Simulation summary

With DFT-LDA, we obtain for wurtzite BeO doped with 50% Zn on the cation sites (stress-free, one quasi-random Be24Zn24O48 cell, single domain) (remark: not checked against measurements) an elastic constant C$_{11}$ of 281 GPa, an elastic constant C$_{12}$ of 134 GPa, an elastic constant C$_{13}$ of 120 GPa, an elastic constant C$_{33}$ of 315 GPa and an elastic constant C$_{44}$ of 70 GPa.
Calculations on the ethanethiol/Pt(111) adsorption system with a bare substrate surface (coverage 0.94 per nm², intact) with r2SCAN+rVV10 yield an E$_{def}$,surf of 0.09 eV, an adsorbate distortion energy of 0.05 eV, an E$_{int}$ between the deformed adsorbate and surface of -1.86 eV and an E$_{ads}$,nl (nonlocal dispersion part of the adsorption energy) of -0.42 eV.
Calculations on a Cl atom (bonded to Si) of intact adsorbed SiH2Cl2 on amorphous InGaZnO$_{4}$ with a surface OH density of 6.9 nm⁻² (coverage 0.86 per nm²) with HSE06 ΔSCF on r2SCAN+rVV10 geometries (remark: not checked against measurements; one small patch, and a learned potential made the glass; the surface is metastable, as it has a lower form; at best metastable, as a reacted form is lower) yield a Cl 2p3/2 binding energy shift relative to Cl bonded to Si in gas-phase SiH$_{2}$Cl$_{2}$ of -1.93 eV.
With r2SCAN meta-GGA, we obtain for the (338)[1$\bar{1}$0] symmetric tilt GB in C11b-structured WSi$_{2}$ (remark: not checked against measurements; a lower structure may exist) a separation energy of 3.31 J m⁻².
Calculations on the reaction Al* + 3 F* + 2 Al(CH3)3(g) → Al vacancy + 3 AlF(CH3)2(g) at a top Al atom (originally bonded to 5 F) on amorphous AlF3 (1.39 nm² cell) with HSE06-D3(BJ)//r2SCAN+rVV10 (remark: r2SCAN+rVV10 missed its lab check on which materials etch; one site of one small amorphous model) yield an energy change of the overall reaction per etched atom of 3.39 eV.
Calculations on H2O adsorbed on a full inhibitor layer of butanethiol (bound by BuSH → C4H9S* + ½ H2; 5.6 per nm²) on clean TiN(100) (1.78 nm² cell, gas at 10 Pa) with transition-state theory on r2SCAN+rVV10 (remark: this method missed its lab check on layers' densities and losses; includes a rearrangement of the surface) yield a log10(equilibrium coverage) of the molecularly adsorbed species at 250 °C, as a fraction of sites and with reactions neglected of -5.2.
With rev-vdW-DF2, we obtain for the SiHOC(CH$_{3}$)(CHC(CH$_{3}$)(O)) surface species on Ni(111) an intra-adsorbate Si–H bond length of 1.50 angstrom.
Calculations on Zr at an Ta site in a-TaN (mean over sites) with PBEsol on r2SCAN geometries (remark: not checked against measurements; a learned potential made the glass; sites were chosen for an easy hop of the host's atom) yield an energy gained on bringing a Ta vacancy from far away to a neighbouring site of 0.21 eV and a vacancy-mechanism activation energy referenced to Ta self-diffusion, ΔE$_{m}$ − E$_{b}$ with E$_{b}$ positive for attraction of -0.67 eV.
Calculations on the aqueous cleavage of the Si-O bond of Si(OH)3-OSi(OH)3 (a cluster model of SiO2) by H3PO4 with H3O⁺ (3 further explicit waters, etchant at 1 mol/L, its parts already together, associative path) with r2SCAN-D4/SMD//B3LYP-D4 (remark: this method missed its lab check) yield a ΔG‡ at 25 °C (maximum rise in G from the reactants or any prior minimum) of 50.8 kJ/mol and a log10(k$_{Eyring}$/s⁻¹) per bond at 25 °C with 1 mol/L pre-associated etchant of 3.9.
Calculations on Mg$_\text{Si}$ in alpha-quartz SiO$_{2}$ (charge -1, spin 1/2, about C1 symmetry, nucleus: Si with 4 O at 1.56 to 1.64 Å, 3.65 Å from the atom with the most spin) with DD-PBE0 on HSE06 geometries (remark: HSE06, which gave the structure, may spread the hole too far) yield a spin-up minus spin-down electron count in the atom's Voronoi cell of 0.000 electrons.
Calculations on the gas-phase reaction Si(OCH3)3(CH2CH2CH3) + cyclo[OSiH2OSiH2] → Si(OCH3)2(CH2CH2CH3)(OSiH2OSiH2OCH3) (second reactant: a molecular model of a siloxane ring of two Si; surface modeled: silica) with transition-state theory with Eckart tunneling on ωB97M-V//ωB97X-D3(BJ) (remark: not checked against measurements; overstated, as the saddle lies below the reactants) yield a log10(k$_{∞}$/cm³ molecule⁻¹ s⁻¹) at 100 °C of -16.1, a log10(k$_{∞}$/cm³ molecule⁻¹ s⁻¹) at 200 °C of -16.1, a log10(k$_{∞}$/cm³ molecule⁻¹ s⁻¹) at 300 °C of -16.1 and a log10(k$_{∞}$/cm³ molecule⁻¹ s⁻¹) at 400 °C of -16.1.
Calculations on P$_\text{O}$ in wurtzite BeO (neutral, 1 unpaired electron) with r2SCAN meta-GGA yield an off-center displacement of P of 0.07 angstrom.
With transition-state theory on r2SCAN+rVV10, we obtain for MoCl5 adsorbed on a full inhibitor layer of 3-hexyne (bound by hexyne → C6H9* + ½ H2; 3.4 per nm²), less one molecule per cell, on bare (110) face of tungsten (1.48 nm² cell, gas at 10 Pa) (remark: not checked against measurements; with estimated vibrations) a log10(equilibrium coverage) of the molecularly adsorbed species at 400 °C, as a fraction of sites and with reactions neglected of 0.0.
With r2SCAN+rVV10//rev-vdW-DF2, we obtain for *Ti(N(CH3)2)2Cl2 + *AlCl3 → *Ti(N(CH3)2)2Cl + *AlCl4 on Al3Ti(110) (Al-terminated) (remark: this method puts whole depositions too far uphill) a reaction energy with each species adsorbed separately of 0.52 eV.
Calculations on a free-standing 0.75 nm thick (110) film of CoSi2 in Fm-3m (4 atomic layers, with 5 F atoms/nm² adsorbed in an ordered layer on the top face, 300 K, current along [1-10]) with RPBE on rescaled r2SCAN geometries (remark: not checked against measurements) yield a ballistic conductance per unit width at E − E$_{F}$ = -0.2 eV of 5.42 G₀/nm, a ballistic conductance per unit width at E − E$_{F}$ = -0.1 eV of 5.20 G₀/nm, a ballistic conductance per unit width at E − E$_{F}$ = +0.1 eV of 5.56 G₀/nm and a ballistic conductance per unit width at E − E$_{F}$ = +0.2 eV of 5.26 G₀/nm.
Calculations on a Ga atom (bonded to 4 O; 3.91 Å from the defect) at an O vacancy holding one H (charge +1; as H on metal; the missing O was bonded to 1 In, 1 Ga and 2 Zn; nearest metals Ga at 1.7 Å, In at 2.2 Å, Zn at 2.9 Å, Zn at 3.0 Å and Zn at 3.0 Å) in amorphous phase of In-Ga-Zn-O with 3:1:2 cation stoichiometry with HSE06 on r2SCAN geometries (remark: such values missed their lab check; a learned potential made the glass; includes a lasting rearrangement of the glass) yield a ⁷¹Ga NMR quadrupolar coupling parameter C_Q of 16.5 MHz.
With DFT (PBEsol), we obtain for N migration by the vacancy mechanism in monoclinic HfO2 in P21/c (path: the lowest for long-range travel along one line, on O's site, paired with a vacancy of O, charge +1) (remark: not checked against measurements) a migration barrier of 2.23 eV.
With harmonic transition-state theory on r2SCAN+rVV10//rev-vdW-DF2, we obtain for CCN* -> CN* + C* at the Si-terminated tetragonal MoSi$_{2}$ (112) surface (remark: the same calculation in rev-vdW-DF2 missed its lab check on barriers) a log10 of the forward rate constant in s⁻¹ at 200 °C of -7.5, a log10 of the forward rate constant in s⁻¹ at 300 °C of -3.8 and a log10 of the forward rate constant in s⁻¹ at 400 °C of -1.2.
With scalar-relativistic PBE0, we obtain for a single gas-phase pair of neutral Y and Cd atoms (lowest electronic state found, classical scattering by the repulsive part of the potential, by centre-of-mass energy) (remark: not checked against measurements) a momentum-transport cross section for collisions at 100 eV of 5.06 Å², a momentum-transport cross section for collisions at 300 eV of 3.17 Å², a momentum-transport cross section for collisions at 1000 eV of 1.80 Å² and a momentum-transport cross section for collisions at 3000 eV of 0.954 Å².
With B2GP-PLYP-D3(BJ)//ωB97X-D3(BJ), we obtain for the electron-induced heterolysis Zr(NCO)$_{4}$ → Zr(NCO)$_{3}$⁺ + NCO⁻ in the gas phase (remark: not checked against measurements) a thermochemical threshold at 0 K of 8.96 eV.
With HSE06 on r2SCAN+rVV10 geometries, we obtain for polar o-phase ZrO$_{2}$ (Pca2_1) doped with Ca on 3.12% of cation sites, with 1.56% of the O sites vacant for charge compensation and a further 1.56% vacant uncompensated (stress-free, one quasi-random Zr31CaO62 cell, uniform polarization reversal through the tetragonal structure) (remark: not checked against measurements) a polarization reversal barrier of 36.2 meV per formula unit.
With r2SCAN + Boltzmann transport with a constant relaxation time, we obtain for Cu7Cd4As in Pnnm (r2SCAN structure, axes c < a < b) (remark: this method missed its lab check on Hall coefficients for a constant mean free path; a component's sign depends on the scattering that is assumed) an ordinary Hall coefficient R$_{0}$ at 295 K in a weak field parallel to a (negative for electron-like carriers) of -0.274 ×10⁻¹⁰ m³/C, a normal Hall coefficient at 295 K (low field along b, negative for n-type conduction) of 0.590 ×10⁻¹⁰ m³/C, a R$_{H}$ (ordinary, B → 0, B ∥ c, T = 295 K, negative if electron-like) of -0.213 ×10⁻¹⁰ m³/C and an ordinary Hall coefficient R$_{0}$ in the weak-field limit at 295 K, averaged over directions (negative for electron-like carriers) of 0.034 ×10⁻¹⁰ m³/C.
Calculations on a Zn atom (neighbours O at 1.93, 1.98 and 2.00 Å; H at 1.69 Å; nearest metal Zn at 2.79 Å; 1.69 Å from the defect) at an O vacancy holding two H (charge +2; as one H on metal and a hydroxyl; the missing O was bonded to 1 In and 3 Zn; nearest metals Zn at 1.9 Å, Zn at 1.9 Å, In at 2.4 Å, Zn at 2.5 Å and Zn at 3.0 Å) in amorphous indium zinc oxide with an atomic In:Zn ratio of 1:3 with HSE06 ΔSCF on r2SCAN geometries (remark: not checked against measurements; a learned potential made the glass; without the cell's charged background, about 0.2 eV higher per unit of positive charge) yield a Zn 2p core-level shift (CLS) from the mean Zn binding energy in the pristine film of 0.93 eV.
Calculations on FeSi-type ZrSb (r2SCAN structure) with r2SCAN meta-GGA yield a resistivity–mean free path product, constant-λ approximation of 19.0 ×10⁻¹⁶ Ω m².